Simulation summary

Formula  Symmetry  System  Method  Remark  Result
the aqueous cleavage of the Si-Cl bond of SiH(SiH3)2-Cl (a cluster model of silicon after a halogen's etch) by water  -  3 further explicit waters, in pure water, associative path  ωB97M-V/SMD//B3LYP-D4  this method missed its lab check  reactant-complex free energy at 25 °C, referenced to the free reactants 20.3 kJ mol⁻¹; relative Gibbs energy of the intermediate adduct (25 °C, separated reactants taken as zero) 17.5 kJ mol⁻¹; free energy of the second transition state (Si–Cl bond breaking and hydrogen transfer) with respect to the isolated reactants at 25 °C 22.4 kJ mol⁻¹; free energy of the product complex with respect to the isolated reactants at 25 °C 10.1 kJ mol⁻¹
a-InGaZnO₄ (6.9 OH/nm²)  -  band of the O-H stretch of OH bonded to Ga (one mode per cell), lateral cell size 1.2 nm²  DFT (PBEsol)  not checked against measurements; one small patch, and a learned potential made the glass; rough, from few k-points  in-plane infrared intensity Ix + Iy per cell 16 km/mol
N_O in amorphous In-Ga oxide (In:Ga = 3:1)  -  Fermi level at the conduction band edge, reference states ½N₂ and ½O₂, oxygen site with original nearest neighbors Ga (1.91 Å) and In (2.20, 2.21, 2.33 Å)  DD-PBE0  a learned potential made the glass; not checked against measurements, and a related check on crystals missed; one site in one model  E^f (q = +1) 5.29 eV; E^f (q = -1) 3.39 eV
gas-phase bond cleavage in SiHF₃⁻ yielding SiF₃ + H⁻  -  -  ωB97M-V//ωB97X-D3(BJ)  not checked against measurements; the ion is at best metastable  fragmentation energy at 0 K 2.78 eV
pair of neutral Au atoms in vacuum  -  lowest-energy spin-unrestricted solution found  scalar-relativistic r2SCAN  spin-contaminated, so the true ground state's may differ  number of unpaired electrons (nα − nβ) at r = 0.45 Å 2; number of unpaired electrons (nα − nβ) at r = 1.3 Å 0.00
aluminum-doped ZrO₂, monoclinic P21/c polymorph, 6.25% cation-site substitution, 1.56% of O sites vacant as compensation  -  εxx = εyy = -3% referred to the polar phase's (001) plane, this phase's own lowest-energy orientation, one SQS realization, Zr₃₀Al₂O₆₃  DFT (PBEsol)  not checked against measurements  orientationally averaged static dielectric constant, clamped cell 19.5; clamped out-of-plane static dielectric constant with the long axis normal to the film and the 2-fold axis in-plane 16.5; mean high-frequency relative permittivity 5.23; smallest principal component of the clamped static dielectric tensor 16.1; intermediate principal static dielectric constant at constant strain 20.2; largest principal low-frequency dielectric constant, clamped (fixed strain) 22.1
MnP-type PtSi(010) + 1 adsorbed Cl atom per cell  -  cell cross-section parallel to the surface: 134 Å²  PBEsol + SOC + Boltzmann transport  the same calculation in r2SCAN missed its lab check on pure metals  degree of diffuse electron scattering, 1 - p (0 when purely specular) 0.574; direction-averaged (ρ − ρ_bulk)·d per surface of a thick film 15.94 μΩ cm nm; (ρ − ρ_bulk)·d per surface of a thick film, current parallel to [100] 16.67 μΩ cm nm; (ρ − ρ_bulk)·d per surface of a thick film, current parallel to [001] 15.09 μΩ cm nm; diffuse scattering cross section per defect 34.7 Å²; rise in ρd above the clean-surface value, normalised to one defect per nm² 9.62 μΩ cm nm
Pd single atom on free-standing 1L 1H-MoS₂ with an opposite-face S divacancy at minimum separation, at 6% biaxial tensile strain  -  -  rev-vdW-DF2 on r2SCAN+rVV10 geometries  not checked against measurements; leaving the opening costs more  cross-layer diffusion barrier starting at the landing site 0.37 eV
RuTi  Pm3̄m  substitutional W on the Ru site (W_Ru), rich limits from the elemental reference phases or the onset of spontaneous vacancy formation, neglecting secondary compound phases  RPBE on r2SCAN geometries  not checked against measurements  dissolution energy of W from bulk W (Ru-rich) 1.37 eV; dissolution energy of W from bulk W (Ti-rich) -0.11 eV
substitutional aluminum (Al_Ga) with additional fluorine near the a-Al₂O₃/a-InGaZnO₄ heterointerface  -  2.2 Å into the a-InGaZnO₄ from interface 1  HISS  one site in one model; includes a wider rearrangement of the stack; not checked against measurements  E_bind of F (isolated-atom reference, positive = stable against loss of the atom), same charge +1 with and without the atom 2.60 eV; fluorine binding energy (positive when bound, relative to the free atom) for EF at the top of the valence band of amorphous InGaZnO₄ 0.18 eV
reaction Pb(OH)(g) → Pb(g) + OH(g)  -  -  CCSD(T)//ωB97X-D3(BJ)  not checked against measurements; an atom's spin-orbit lowering may be too small  D_0 2.86 eV
bare W(100)  -  one impact of a neutral 8 eV He atom, incident along the normal, on a line that passes 0.42 Å from W at the top and 1.76 Å from W 1.5 Å below the top, slab at 0 K, depths below the host's highest atom, negative above it  r2SCAN molecular dynamics  one trajectory, not a mean  change in potential energy ΔU at t = 20.2 fs 0.65 eV; change in potential energy ΔU at t = 23.7 fs 0.31 eV; change in potential energy ΔU at t = 27.1 fs 0.14 eV; change in potential energy ΔU at t = 30.6 fs 0.10 eV; change in potential energy ΔU at t = 34 fs 0.12 eV; change in potential energy ΔU at t = 79.2 fs 0.39 eV
4H-silicon carbide  -  N in an interstitial position paired with N in an interstitial position (Nᵢ–Nᵢ), 4H polytype, charge -1, spin 1/2, about C1 symmetry, nucleus: C with 2 N at 1.38 to 1.40 Å and 2 Si at 1.84 to 1.86 Å, 1.38 Å from the atom with the most spin  DD-PBE0 on HSE06 geometries  this charge is never the stable one  isotropic ¹³C hyperfine coupling constant -14.1 MHz; ¹³C anisotropic hyperfine parameter b (A∥ = a + 2b) 8.98 MHz; spin-up minus spin-down electron count in the atom's Voronoi cell 0.073 electrons
the gas-phase reaction [Sc(NHMe)3]2 → 2 Sc(NHMe)3  -  -  PBE0-D3(BJ)  not checked against measurements  298 K dissociation enthalpy 248.2 kJ mol⁻¹; reaction entropy at a temperature of 298 K and a pressure of 1 bar 195 J/(mol K)
Mo-site N in free-standing MoSi₂N₄ single layer  -  -  HSE06 hybrid DFT  not checked against measurements  formation energy when neutral (from N2 gas and bcc Mo) 10.91 eV
gas-phase reaction Si2H6 + NH3 → SiH3(NH2) + SiH4  -  -  transition-state theory on ωB97M(2)//PBE0-D3(BJ)  not checked against measurements; the barrier from the reactants' complex may be much higher  log10 of the pseudo-first-order rate constant in s⁻¹ at 100 Pa of co-reactant and 200 °C -14.7; log10 of the pseudo-first-order rate constant in s⁻¹ at 100 Pa of co-reactant and 300 °C -11.6; log10 of the pseudo-first-order rate constant in s⁻¹ at 100 Pa of co-reactant and 400 °C -9.3
NH₂/NH-terminated β-Si₃N₄(0001) (6.0 NH₂ nm⁻², 6.0 NH nm⁻²)  -  band of the C-C stretch of CH bonded to two C and Hf (mixed with the skeletal bend at Hf bonded to five C and three N; the lower in wavenumber of 2 such; one mode per cell) at the reacting site after the step N-H* + HfCp(NMe2)3 → N-Hf(C5H5)(NMe2)2* + HNMe2, lateral cell size 1.5 nm²  DFT (PBEsol)  not checked against measurements; the product may have lower forms; rough, from few k-points  in-plane infrared intensity Ix + Iy per cell 0.0 km/mol
gas-phase reaction SiCl3(OSiMe3) → SiCl3 + OSiMe3  -  -  PBE0-D3(BJ)  not checked against measurements  bond dissociation enthalpy at 298 K 543.9 kJ mol⁻¹; reaction entropy at a temperature of 298 K and a pressure of 1 bar 185 J/(mol K)
surface-bound N₂ on silicon-terminated C54-TiSi₂(111)  -  -  detailed balance with unit sticking on rev-vdW-DF2  this method missed its lab check on binding energies  desorption rate constant at 200 °C, log10(k/s⁻¹) 12.2; desorption rate constant at 300 °C, log10(k/s⁻¹) 12.7; desorption rate constant at 400 °C, log10(k/s⁻¹) 13.1
CoCp(CO)2 adsorbed on bare Cu2O(111)  -  molecular adsorption, coverage 0.81 nm⁻²  ωB97M-V//r2SCAN+rVV10  not checked against measurements; the surface is metastable, as it has a lower form; a bond of the surface opens  binding energy to the surface (negative if bound) -1.61 eV
SiMe4 adsorbed on Si0.5Ge0.5(100)-(2×1), with one H on each dimer atom  -  molecular adsorption, coverage 0.82 nm⁻²  rev-vdW-DF2//r2SCAN+rVV10  not checked against measurements; one random arrangement of the alloy  binding energy to the surface (negative if bound) -0.30 eV
H-covered GaN(0001)  -  reaction H* + H* → H2(g) (recombinative desorption) at two neighbouring top atoms (B-H and Ga-H), H on three top atoms in four, 1.05 nm² cell  transition-state theory on ωB97M-V//r2SCAN+rVV10  r2SCAN+rVV10 missed its lab check on barriers  common logarithm of the reaction rate constant over the barrier (s⁻¹) at T = 700 °C 1.3; common logarithm of the reaction rate constant over the barrier (s⁻¹) at T = 900 °C 3.4; common logarithm of the reaction rate constant over the barrier (s⁻¹) at T = 1100 °C 4.9
trigonal yttrium oxyfluoride  -  Cu in an interstitial position (Cuᵢ)  G0W0@r2SCAN + r2SCAN relaxation energies  a lower state may be missing; less sure for a partly filled d or f shell; the host's gap may be too narrow; not converged with the cell's size; not checked against measurements  (+2/+1) charge transition level above the VBM 2.17 eV
Si adatom on the Si/Ta-terminated (112̄0) surface of C40 TaSi₂  -  without reconstruction, thermodynamically most stable termination  RPBE  the same calculation in r2SCAN missed its lab check on pure metals' adatoms; this ideal face wouldn't be stable in equilibrium  migration energy along [001] 1.23 eV; migration energy perpendicular to [001] 1.17 eV